Relaxed structures from a DFT study of these cases:
- an O vacancy with added F near the interface of monoclinic HfO2(001) on amorphous SiO2
- an O vacancy near the interface of monoclinic HfO2(001) on amorphous SiO2

They can include metastable forms and reference structures, such as a clean host or a free molecule. Learned potentials proposed many of the starting structures, and made any amorphous part.

A periodic cell (FHf50O177Si39, charge -1), relaxed in r2SCAN:
267
Lattice="11.4649 0 0 0.1224 11.5557 0 0 0 26.6217" pbc="T T T"
O 10.499 1.838 0.123
O 0.528 4.084 0.069
O 2.883 8.645 0.112
O 7.939 8.829 0.119
O 3.457 11.326 0.093
O 1.163 6.737 0.207
O 6.182 4.169 0.306
O 2.787 2.301 0.519
O 9.642 5.318 0.519
O 0.592 9.318 0.53
O 7.464 0.253 0.634
Hf 5.689 11.412 0.706
O 5.446 7.017 0.796
Hf 3.534 6.785 1.001
Hf 10 9.022 0.999
Hf 0.789 2.237 1.242
Hf 7.779 4.496 1.262
Hf 9.132 0.789 1.426
Hf 4.75 3.2 1.393
Hf 0.136 5.59 1.598
Hf 2.417 10.108 1.57
Hf 6.828 7.992 1.7
O 1.2 0.32 1.783
O 8.327 2.69 1.819
O 3.622 4.888 1.752
O 5.869 9.739 1.9
O 10.637 7.36 2.011
O 5.489 1.45 2.361
O 10.144 10.693 2.417
O 7.759 6.173 2.474
O 0.927 3.781 2.553
O 3.305 8.369 2.584
O 8.624 8.678 2.743
O 10.826 1.752 2.753
O 6.309 4.026 2.827
O 1.708 6.287 2.801
O 3.874 10.979 2.784
O 3.575 2.867 3.248
O 10.337 5.123 3.235
O 8.156 0.566 3.303
O 1.261 9.749 3.288
O 5.914 7.601 3.522
Hf 0.223 0.013 3.681
Hf 7.159 2.306 3.706
Hf 2.637 4.628 3.709
Hf 9.508 6.983 3.739
Hf 4.854 9.366 3.771
Hf 3.987 1.063 4.048
Hf 1.784 7.941 4.15
Hf 8.683 10.311 4.132
Hf 10.876 3.359 4.174
Hf 6.34 5.698 4.192
O 1.95 0.806 4.403
O 8.87 3.045 4.512
O 4.339 5.424 4.457
O 6.671 10.046 4.473
O 11.239 7.568 4.577
O 5.886 1.329 5.043
O 1.329 3.646 5.099
O 8.243 5.943 5.124
O 10.57 10.561 5.074
O 3.662 8.265 5.165
O 11.161 1.477 5.352
O 6.619 3.795 5.384
O 2.077 6.09 5.399
O 8.971 8.406 5.402
O 4.391 10.74 5.362
O 3.613 2.028 5.923
O 1.377 8.969 5.935
O 10.513 4.392 5.962
O 8.298 11.306 5.955
O 5.979 6.598 6.071
Hf 1.605 1.737 6.307
Hf 6.295 10.971 6.329
Hf 8.495 4.062 6.364
Hf 3.942 6.372 6.38
Hf 10.866 8.637 6.384
Hf 5.34 2.753 6.73
Hf 9.921 0.423 6.757
Hf 0.793 5.069 6.794
Hf 7.715 7.373 6.826
Hf 3.118 9.666 6.766
O 2.125 11.441 7.028
O 8.986 2.24 7.145
O 4.359 4.525 7.088
O 6.739 9.153 7.128
O 11.338 6.87 7.247
O 6.232 1.045 7.678
O 1.664 3.354 7.695
O 10.902 10.283 7.69
O 8.593 5.665 7.769
O 4.027 7.964 7.763
O 0.109 1.294 7.961
O 7.038 3.632 7.98
O 2.461 5.918 8.01
O 4.788 10.529 7.96
O 9.378 8.214 8.088
O 2.026 9.317 8.515
O 8.854 0.094 8.58
O 4.332 2.455 8.553
O 11.168 4.715 8.611
O 6.714 7.086 8.696
Hf 7.911 1.886 8.936
Hf 1.103 11.126 8.92
Hf 3.356 4.223 8.963
Hf 5.683 8.848 8.999
Hf 10.271 6.534 9.102
Hf 4.708 0.604 9.326
Hf 0.157 2.898 9.372
Hf 7.141 5.232 9.42
Hf 2.535 7.553 9.442
Hf 9.415 9.852 9.462
O 2.7 0.369 9.603
O 5.14 4.946 9.754
O 7.409 9.575 9.795
O 9.632 2.464 9.874
O 0.556 7.07 9.954
O 6.612 0.865 10.298
O 2.017 3.215 10.265
O 11.314 10.12 10.285
O 9.017 5.392 10.394
O 4.46 7.759 10.353
O 7.337 3.34 10.534
O 0.447 0.998 10.561
O 2.895 5.612 10.597
O 5.119 10.248 10.586
O 9.733 7.955 10.8
O 4.314 1.653 11.073
O 2.151 8.771 11.056
O 11.246 3.871 11.245
O 9.039 10.925 11.271
O 6.788 6.177 11.449
Hf 2.3 1.311 11.537
Hf 9.21 3.65 11.588
Hf 4.773 5.977 11.575
Hf 7.047 10.496 11.672
Hf 6.1 2.243 11.83
Hf 0.212 8.264 11.777
Hf 1.529 4.66 11.98
Hf 3.775 9.46 12.037
Hf 10.867 11.524 11.982
O 2.833 11.129 12.184
O 5.11 4.022 12.408
Hf 8.432 7.068 12.391
O 1.543 6.753 12.531
O 7.516 8.799 12.465
O 2.584 3.025 12.786
O 11.252 9.856 12.847
O 7.169 0.678 12.921
O 9.634 1.596 12.88
O 4.217 7.516 12.932
O 7.651 3.083 13.045
O 9.367 4.981 13.078
O 5.322 10.649 13.135
O 0.745 1.04 13.169
O 10.531 7.097 13.215
O 3.327 5.316 13.287
Si 3.942 3.591 13.497
O 4.867 1.867 13.552
O 0.473 4.746 13.639
Si 2.779 6.973 13.604
Si 8.223 1.699 13.672
O 2.336 8.854 13.68
Si 10.62 5.589 13.932
Si 4.893 0.322 14.17
O 8.008 6.856 14.357
Si 0.457 1.595 14.715
O 3.43 0.085 14.776
O 3.883 3.593 15.08
F 10.189 10.957 15.062
O 2.367 7.077 15.218
Si 1.837 8.652 15.22
O 8.088 1.657 15.291
O 5.883 0.332 15.454
O 10.447 5.423 15.536
O 0.247 8.801 15.485
O 1.101 0.425 15.736
O 9.066 8.812 15.743
Si 8.139 7.476 15.817
Si 10.413 9.642 15.935
Si 2.651 11.298 16.048
Si 6.77 1.418 16.245
O 2.549 9.688 16.236
O 6.684 7.837 16.402
O 5.977 2.821 16.499
Si 4.574 3.643 16.514
O 4.75 5.213 16.838
O 8.769 6.557 17.025
Si 10.163 5.75 17.083
O 3.209 0.344 17.385
O 3.488 3.004 17.519
O 10.56 10.145 17.455
O 4.455 7.769 17.634
O 7.129 0.794 17.696
O 11.392 6.665 17.651
Si 5.982 8.335 17.75
O 6.243 9.92 17.82
Si 4.069 6.211 17.916
O 2.481 6.022 18.024
O 10.051 4.513 18.164
Si 3.037 1.669 18.29
O 1.492 1.782 18.724
Si 1.09 6.383 18.745
Si 7.042 11.05 18.657
Si 10.156 10.524 18.967
O 8.538 10.606 19.131
O 6.541 7.728 19.166
O 4.775 5.774 19.312
O 10.767 0.353 19.356
O 4.029 1.557 19.541
O 1.312 7.692 19.647
Si 10.684 4.318 19.67
O 0.607 5.157 19.687
Si 0.38 1.449 19.848
O 6.075 11.315 19.933
Si 6.025 6.476 20.05
O 10.756 9.387 19.959
O 10.99 2.793 20.078
O 7.263 5.47 20.273
Si 0.734 8.9 20.518
O 1.849 10.087 20.455
Si 4.858 0.725 20.632
O 9.708 4.874 20.838
O 1.183 0.955 21.19
O 5.788 1.756 21.444
Si 8.249 5.038 21.483
O 5.434 6.866 21.519
O 3.83 11.524 21.529
Si 2.225 11.211 21.576
O 5.164 4.223 21.986
O 7.692 3.618 22.095
O 0.564 8.467 22.073
Si 6.195 3.02 22.336
Si 5.008 5.726 22.588
O 8.252 6.215 22.625
O 1.752 10.595 23.023
O 3.526 5.865 23.153
Si 0.768 9.332 23.425
O 6.034 2.464 23.859
O 6.004 5.826 23.86
Si 7.393 6.614 23.963
O 10.8 9.826 23.961
O 10.123 0.703 24.347
O 7.104 8.172 24.252
O 11.222 2.99 24.434
O 1.726 4.643 24.386
O 8.293 10.396 24.508
O 3.526 1.441 24.593
Si 3.222 5.178 24.6
O 1.353 8.408 24.611
O 10.742 5.521 24.76
Si 9.817 10.762 24.82
Si 4.812 2.431 24.899
O 4.165 3.9 24.946
Si 0.337 4.357 25.082
Si 11.09 1.613 25.223
O 8.177 6.032 25.257
Si 7.275 9.408 25.308
O 1.128 1.067 25.669
O 5.949 10.205 25.727
O 3.444 6.219 25.753
Si 9.701 6.233 25.769
Si 2.761 1.096 25.986
O 10.146 7.745 26.003
Si 1.384 8.222 26.213
O 5.235 1.835 26.365
O 9.982 10.764 26.436

A periodic cell (FHf50O177Si39, charge +1), relaxed in r2SCAN:
267
Lattice="11.4649 0 0 0.1224 11.5557 0 0 0 26.6217" pbc="T T T"
O 0.54 4.082 0.049
O 10.482 1.844 0.101
O 2.888 8.636 0.121
O 7.936 8.855 0.136
O 3.443 11.314 0.096
O 1.158 6.738 0.192
O 6.117 4.153 0.278
O 2.773 2.29 0.498
O 0.59 9.318 0.524
O 7.452 0.253 0.622
O 9.668 5.288 0.576
Hf 5.676 11.41 0.675
O 5.45 7.001 0.796
Hf 3.536 6.773 0.98
Hf 9.994 9.027 0.988
Hf 0.773 2.238 1.219
Hf 7.725 4.509 1.215
Hf 9.114 0.805 1.405
Hf 4.706 3.183 1.359
Hf 0.137 5.591 1.588
Hf 2.405 10.103 1.567
Hf 6.816 8.003 1.694
O 1.19 0.324 1.787
O 8.286 2.703 1.788
O 3.593 4.881 1.752
O 5.834 9.739 1.892
O 10.635 7.369 2.012
O 5.465 1.454 2.343
O 10.122 10.704 2.406
O 0.909 3.779 2.542
O 7.746 6.173 2.459
O 3.288 8.366 2.593
O 10.804 1.759 2.735
O 8.61 8.682 2.741
O 6.28 4.04 2.801
O 1.695 6.29 2.809
O 3.845 10.974 2.801
O 3.535 2.85 3.235
O 8.139 0.578 3.299
O 10.352 5.141 3.258
O 1.233 9.743 3.28
O 5.898 7.6 3.522
Hf 0.198 0.009 3.655
Hf 7.124 2.312 3.67
Hf 2.617 4.62 3.693
Hf 9.493 6.98 3.717
Hf 4.828 9.36 3.764
Hf 3.96 1.059 4.036
Hf 10.85 3.361 4.148
Hf 1.768 7.943 4.137
Hf 8.655 10.316 4.108
Hf 6.314 5.694 4.164
O 1.923 0.782 4.426
O 8.838 3.072 4.477
O 4.313 5.414 4.464
O 6.645 10.055 4.462
O 11.222 7.573 4.578
O 5.854 1.321 5.033
O 1.301 3.64 5.1
O 8.211 5.937 5.114
O 10.54 10.557 5.069
O 3.64 8.253 5.181
O 11.127 1.473 5.331
O 6.575 3.782 5.366
O 2.052 6.089 5.406
O 8.942 8.395 5.394
O 4.361 10.725 5.377
O 3.579 2.035 5.919
O 1.355 8.996 5.931
O 10.485 4.376 5.971
O 8.271 11.277 5.965
O 5.951 6.577 6.071
Hf 1.572 1.737 6.283
Hf 8.461 4.061 6.323
Hf 10.843 8.641 6.349
Hf 6.267 10.962 6.311
Hf 3.92 6.362 6.368
Hf 9.893 0.429 6.719
Hf 5.306 2.741 6.707
Hf 0.762 5.081 6.764
Hf 7.688 7.359 6.79
Hf 3.094 9.66 6.766
O 8.911 2.217 7.083
O 4.319 4.509 7.108
O 6.686 9.125 7.107
O 2.132 11.456 7.084
O 11.317 6.883 7.24
O 6.192 1.046 7.665
O 1.629 3.368 7.708
O 10.871 10.28 7.695
O 8.571 5.657 7.761
O 3.995 7.957 7.785
O 0.081 1.305 7.921
O 6.991 3.639 7.961
O 2.432 5.932 8.024
O 4.765 10.516 7.981
O 9.34 8.205 8.075
O 1.978 9.291 8.533
O 8.861 0.116 8.59
O 4.261 2.413 8.573
O 11.159 4.758 8.607
O 6.669 7.059 8.691
Hf 7.871 1.889 8.882
Hf 3.296 4.2 8.939
Hf 1.045 11.111 8.888
Hf 5.657 8.815 8.967
Hf 10.233 6.532 9.062
Hf 4.683 0.585 9.326
Hf 0.108 2.92 9.331
Hf 7.1 5.213 9.388
Hf 2.514 7.545 9.435
Hf 9.383 9.847 9.402
O 2.669 0.201 9.731
O 7.381 9.574 9.732
O 9.581 2.584 9.754
O 5.078 4.923 9.764
O 0.525 7.122 9.981
O 6.591 0.827 10.254
O 1.999 3.123 10.3
O 11.278 10.098 10.324
O 8.936 5.494 10.394
O 4.417 7.723 10.403
O 0.35 1.026 10.472
O 7.294 3.322 10.518
O 2.799 5.561 10.599
O 5.096 10.188 10.601
O 9.713 7.972 10.806
O 4.3 1.5 11.147
O 2.15 8.806 11.129
O 11.225 3.926 11.208
O 9.003 10.827 11.241
Hf 2.248 1.285 11.46
O 6.71 6.1 11.479
Hf 9.155 3.638 11.573
Hf 4.723 5.86 11.562
Hf 7.03 10.434 11.638
Hf 0.188 8.243 11.717
Hf 6.176 2.162 11.83
Hf 10.612 0.074 11.898
Hf 1.508 4.571 12.001
Hf 3.861 9.348 12.015
Hf 8.419 7.009 12.253
O 5.061 3.855 12.391
O 7.422 8.697 12.375
O 9.709 1.852 12.504
O 2.8 11.052 12.505
O 1.505 6.809 12.579
O 7.205 0.607 12.84
O 2.553 2.898 12.818
O 0.138 10.019 12.907
O 0.797 0.779 12.959
O 7.697 2.928 13.027
O 9.29 5.037 13.036
O 4.102 7.529 12.978
O 3.298 5.245 13.195
O 10.511 7.132 13.201
O 5.345 10.531 13.153
Si 4.01 3.211 13.485
Si 8.44 1.482 13.6
O 4.826 1.686 13.616
Si 2.784 6.735 13.579
Si 1.473 10.844 13.57
O 0.418 4.768 13.654
F 9.393 0.034 13.842
Si 10.55 5.605 13.9
O 2.214 9.258 13.948
Si 5.028 0.15 14.265
O 8.057 6.946 14.327
O 3.986 3.647 14.996
O 2.446 7.053 15.137
O 3.865 11.347 15.142
O 8.249 1.736 15.235
O 1.359 11.269 15.183
O 6.187 0.246 15.371
Si 1.855 8.55 15.383
O 10.288 5.382 15.521
O 9.043 9.2 15.468
Si 8.24 7.775 15.63
O 0.244 8.527 15.617
Si 2.658 11.011 16.131
Si 6.964 1.415 16.174
O 6.038 2.74 16.407
Si 4.651 3.568 16.444
Si 10.357 8.894 16.375
O 2.576 9.421 16.537
O 7.023 7.701 16.638
O 9.597 7.367 16.825
O 4.848 5.113 16.861
Si 10.445 5.882 17.03
O 3.504 2.881 17.335
O 0.428 6.443 17.438
O 2.712 0.3 17.465
O 4.694 7.685 17.642
O 10.55 9.909 17.568
O 7.255 0.814 17.658
O 6.379 9.922 17.766
Si 6.169 8.334 17.859
Si 4.335 6.132 17.996
Si 2.929 1.699 18.243
O 9.976 4.903 18.249
O 2.777 5.971 18.311
Si 7.101 11.1 18.634
O 1.459 2.083 18.76
Si 1.306 6.314 18.807
Si 10.18 10.532 19.038
O 10.839 0.376 19.174
O 8.573 10.653 19.184
O 5.146 5.714 19.317
O 6.678 7.855 19.327
O 4.007 1.523 19.408
O 1.236 7.707 19.593
Si 10.671 4.424 19.712
O 0.665 5.131 19.702
Si 0.328 1.543 19.779
O 10.82 2.831 19.934
O 6.058 11.348 19.85
O 10.769 9.468 20.1
Si 6.219 6.548 20.172
O 7.494 5.617 20.41
O 1.88 10.091 20.433
Si 0.767 8.91 20.545
Si 4.839 0.766 20.554
O 9.837 4.913 21.003
O 1.117 0.979 21.103
O 5.778 1.816 21.33
O 3.675 0.054 21.473
Si 2.197 11.262 21.529
Si 8.364 5.043 21.643
O 5.496 6.901 21.582
O 5.213 4.263 21.95
O 7.724 3.605 22.111
O 0.654 8.442 22.087
Si 6.203 3.027 22.294
Si 5.033 5.734 22.612
O 8.336 6.146 22.843
O 1.72 10.654 22.979
O 3.536 5.871 23.131
Si 0.79 9.358 23.419
O 5.985 2.43 23.794
O 5.996 5.781 23.912
O 10.802 9.816 23.933
Si 7.376 6.563 24.102
O 10.114 0.694 24.326
O 1.672 4.727 24.346
O 7.094 8.129 24.317
O 11.25 2.971 24.41
O 8.293 10.369 24.488
O 3.492 1.399 24.567
Si 3.194 5.177 24.569
O 1.384 8.455 24.614
O 10.653 5.471 24.774
Si 9.815 10.749 24.796
Si 4.772 2.403 24.85
O 4.101 3.863 24.88
Si 0.314 4.357 25.066
Si 11.082 1.601 25.205
Si 7.275 9.407 25.315
O 8.098 5.995 25.449
O 1.108 1.041 25.676
O 3.454 6.188 25.744
O 5.943 10.203 25.712
Si 9.675 6.202 25.828
Si 2.743 1.074 25.972
O 10.119 7.719 26.013
Si 1.39 8.228 26.209
O 5.208 1.818 26.322
O 9.981 10.758 26.414

A periodic cell (FHf50O177Si39, charge +1), relaxed in r2SCAN:
267
Lattice="11.4649 0 0 0.1224 11.5557 0 0 0 26.6217" pbc="T T T"
O 10.482 1.845 0.114
O 0.522 4.082 0.059
O 2.888 8.634 0.109
O 7.939 8.839 0.12
O 3.443 11.322 0.092
O 1.165 6.734 0.214
O 6.16 4.154 0.299
O 2.787 2.298 0.509
O 9.642 5.314 0.528
O 0.596 9.315 0.515
O 7.46 0.26 0.625
Hf 5.689 11.41 0.663
O 5.457 7.008 0.786
Hf 3.544 6.776 0.98
Hf 10.002 9.022 0.98
Hf 0.781 2.239 1.218
Hf 7.762 4.499 1.242
Hf 9.129 0.792 1.406
Hf 4.728 3.186 1.359
Hf 0.131 5.588 1.581
Hf 2.412 10.102 1.554
Hf 6.826 8.001 1.683
O 1.195 0.319 1.783
O 8.312 2.696 1.819
O 3.62 4.887 1.765
O 5.854 9.741 1.896
O 10.638 7.364 2.016
O 5.479 1.457 2.352
O 10.136 10.699 2.416
O 0.918 3.781 2.544
O 7.755 6.175 2.469
O 3.298 8.367 2.589
O 10.819 1.756 2.741
O 8.619 8.68 2.741
O 6.302 4.035 2.824
O 1.694 6.283 2.815
O 3.855 10.973 2.797
O 3.549 2.851 3.234
O 10.329 5.123 3.238
O 8.144 0.564 3.297
O 1.244 9.739 3.277
O 5.902 7.595 3.515
Hf 0.215 0.007 3.652
Hf 7.146 2.305 3.68
Hf 2.634 4.62 3.688
Hf 9.502 6.979 3.716
Hf 4.846 9.36 3.754
Hf 3.981 1.06 4.028
Hf 10.866 3.359 4.147
Hf 1.781 7.94 4.129
Hf 8.677 10.313 4.106
Hf 6.33 5.697 4.168
O 1.943 0.789 4.417
O 8.859 3.044 4.515
O 4.33 5.409 4.477
O 6.667 10.037 4.477
O 11.236 7.559 4.584
O 5.874 1.318 5.043
O 1.314 3.64 5.097
O 8.227 5.935 5.124
O 10.557 10.553 5.068
O 3.659 8.25 5.176
O 11.146 1.47 5.329
O 6.602 3.784 5.388
O 2.07 6.088 5.413
O 8.961 8.395 5.402
O 4.385 10.724 5.373
O 3.605 2.045 5.918
O 1.377 8.991 5.926
O 10.506 4.396 5.964
O 8.29 11.309 5.956
O 5.971 6.598 6.073
Hf 1.596 1.745 6.268
Hf 8.487 4.065 6.337
Hf 10.866 8.64 6.349
Hf 6.294 10.964 6.308
Hf 3.941 6.369 6.368
Hf 9.917 0.427 6.719
Hf 5.331 2.743 6.712
Hf 0.782 5.086 6.764
Hf 7.708 7.364 6.797
Hf 3.123 9.653 6.751
O 4.361 4.522 7.119
O 6.736 9.144 7.14
O 2.16 11.451 7.058
O 8.99 2.247 7.154
O 11.338 6.886 7.263
O 6.23 1.049 7.681
O 1.654 3.38 7.697
O 10.896 10.289 7.676
O 8.594 5.673 7.771
O 4.029 7.962 7.791
O 0.114 1.309 7.904
O 7.031 3.638 7.983
O 2.458 5.938 8.03
O 4.795 10.519 7.976
O 9.365 8.216 8.088
O 2.005 9.287 8.515
O 8.866 0.095 8.591
O 4.296 2.423 8.57
O 11.159 4.746 8.618
O 6.699 7.067 8.709
Hf 7.911 1.884 8.909
Hf 3.342 4.218 8.937
Hf 1.091 11.105 8.851
Hf 5.689 8.827 8.984
Hf 10.254 6.543 9.078
Hf 4.725 0.583 9.31
Hf 0.138 2.916 9.309
Hf 7.139 5.22 9.403
Hf 2.546 7.554 9.441
Hf 9.394 9.837 9.42
O 2.718 0.222 9.699
O 5.126 4.929 9.791
O 7.402 9.576 9.798
O 9.637 2.433 9.902
O 0.553 7.122 9.988
O 6.619 0.832 10.287
O 2.018 3.152 10.262
O 11.285 10.126 10.277
O 0.429 1.03 10.408
O 8.999 5.4 10.385
O 4.447 7.747 10.413
O 7.341 3.317 10.528
O 2.857 5.579 10.602
O 5.116 10.215 10.61
O 9.733 7.964 10.814
O 4.333 1.559 11.115
O 2.168 8.845 11.103
O 11.262 3.858 11.234
O 9.034 10.867 11.3
Hf 2.297 1.332 11.419
O 6.766 6.137 11.504
Hf 9.218 3.682 11.585
Hf 4.769 5.901 11.581
Hf 0.197 8.263 11.711
Hf 7.055 10.478 11.679
Hf 10.666 0.17 11.782
Hf 6.152 2.206 11.812
Hf 1.545 4.6 11.986
Hf 3.86 9.382 12.021
O 5.082 3.913 12.41
Hf 8.412 7.053 12.425
O 1.542 6.83 12.533
O 7.474 8.771 12.463
O 2.819 11.113 12.459
O 9.667 1.691 12.833
O 2.59 2.942 12.782
O 0.137 10.12 12.809
O 7.231 0.696 12.916
O 0.814 0.859 12.884
O 7.653 3.109 13.04
O 4.104 7.559 12.984
O 9.409 5.03 13.065
O 5.359 10.61 13.141
O 3.327 5.267 13.236
O 10.549 7.175 13.215
Si 4.01 3.296 13.511
Si 1.478 10.914 13.503
O 4.857 1.758 13.595
O 0.501 4.812 13.631
Si 2.781 6.764 13.585
Si 8.269 1.745 13.679
Si 10.644 5.652 13.948
O 2.204 9.322 13.87
Si 5.019 0.221 14.26
O 8.044 6.875 14.385
F 10.117 10.797 14.948
O 3.923 3.598 15.054
O 2.37 7.133 15.107
O 1.339 11.345 15.101
O 3.824 11.453 15.086
O 8.204 1.739 15.297
Si 1.801 8.646 15.329
O 6.141 0.295 15.402
O 10.487 5.46 15.544
O 0.204 8.717 15.537
Si 8.132 7.421 15.889
O 9.061 8.752 15.926
Si 10.391 9.617 15.982
Si 2.619 11.098 16.075
Si 6.89 1.436 16.262
O 6.669 7.789 16.43
O 6.002 2.789 16.457
Si 4.596 3.614 16.51
O 2.567 9.511 16.46
O 4.744 5.179 16.862
O 8.734 6.431 17.046
Si 10.176 5.711 17.118
O 2.607 0.403 17.391
O 10.63 10.285 17.416
O 3.501 2.937 17.468
O 4.458 7.755 17.636
O 7.193 0.805 17.713
O 11.379 6.655 17.69
Si 5.978 8.339 17.772
O 6.28 9.926 17.807
Si 4.068 6.199 17.936
O 2.472 6.015 17.999
O 10.101 4.459 18.179
Si 2.914 1.699 18.299
Si 7.099 11.041 18.665
Si 1.098 6.371 18.772
O 1.491 2.071 18.93
Si 10.226 10.584 18.959
O 8.605 10.611 19.109
O 6.521 7.757 19.197
O 4.762 5.785 19.337
O 10.836 0.408 19.365
O 4.043 1.329 19.362
Si 10.684 4.324 19.723
O 0.62 5.147 19.718
O 1.353 7.686 19.653
O 10.828 9.413 19.9
Si 0.375 1.524 19.968
O 6.151 11.285 19.958
Si 6.007 6.501 20.078
O 10.916 2.815 20.238
O 7.244 5.497 20.285
Si 0.78 8.912 20.509
O 1.899 10.095 20.468
Si 4.875 0.69 20.577
O 9.692 4.953 20.834
O 1.19 0.948 21.263
O 5.739 1.833 21.304
Si 8.232 5.054 21.488
O 5.419 6.897 21.544
O 3.86 11.548 21.534
Si 2.259 11.209 21.604
O 5.149 4.255 21.975
O 7.675 3.62 22.068
O 0.567 8.484 22.06
Si 6.167 3.031 22.275
Si 4.991 5.746 22.599
O 8.235 6.203 22.656
O 1.798 10.572 23.045
O 3.506 5.875 23.156
Si 0.79 9.323 23.423
O 5.987 2.413 23.776
O 5.976 5.825 23.883
Si 7.372 6.598 23.985
O 10.83 9.826 23.979
O 10.114 0.699 24.338
O 7.098 8.16 24.263
O 11.203 2.99 24.422
O 1.712 4.632 24.376
O 8.305 10.382 24.499
O 3.498 1.416 24.573
Si 3.211 5.157 24.585
O 1.36 8.376 24.602
Si 4.794 2.402 24.849
O 10.726 5.52 24.76
Si 9.826 10.756 24.812
O 4.155 3.874 24.918
Si 0.322 4.354 25.068
Si 11.073 1.616 25.211
O 8.152 6.02 25.291
Si 7.28 9.403 25.295
O 1.111 1.08 25.685
O 5.952 10.201 25.712
O 3.44 6.175 25.761
Si 9.687 6.224 25.771
Si 2.75 1.089 25.974
O 10.136 7.736 26.009
Si 1.389 8.212 26.201
O 5.227 1.817 26.325
O 9.979 10.769 26.435
